Computed values

Formula  Space group  System  Method  Remark  Result
Ba1 O9 Sn3 Sr2  P4/mmm, tetragonal  (001)-plane biaxial strain: +3%  DFT-PBEsol  -  lattice parameter along the a axis 4.207 Å; c-axis length 12.07 Å; ρ 6.319 g/cm^3; average nearest-neighbor distance 2.225 Å; min. Sn–1NN distance 1.999 Å; longest Sn–X distance (X = first-shell neighbor) 2.104 Å
ordered Sn<sub>0.25</sub>Si<sub>0.75</sub>O<sub>2</sub>  C2/m, monoclinic  (010)-plane biaxial strain: -2%  PBEsol+D3(BJ)  -  calculated E<sub>g</sub> 3.57 eV
Sr2SnPbO6  I4/m  -  MACE-MPA-0 (machine-learned potential)  -  lowest Γ-point phonon frequency excluding acoustic modes (imaginary reported as negative) -106.8 cm-1
ordered AlP<sub>0.25</sub>As<sub>0.75</sub>  Amm2, orthorhombic  -  MS2  -  m<sub>h</sub>* (harmonic average over directions) 0.298 m_e
TaNbCo4  P-3m1  -  DFT-PBE  -  net magnetization 0.33 Bohr magnetons per atom
Cl1 Ni1 O1  -  sheet, with the lattice vectors of CrOCl  DFT-PBE  -  average DOS within approximately ±0.2 eV of the Fermi level 0.798 states/eV per atom
Cl6 Cs2 Pb1 Sn1  P4/m, tetragonal  -  PET-OMat-S+D3(BJ) (machine-learned potential)  without LO-TO splitting  highest optical phonon frequency at Γ 237 cm-1
Co1 Ga5 Ti1  P4/mmm, tetragonal  +2% uniaxial strain parallel to [001]  rev-vdW-DF2  -  atomic volume 15.4 A^3/atom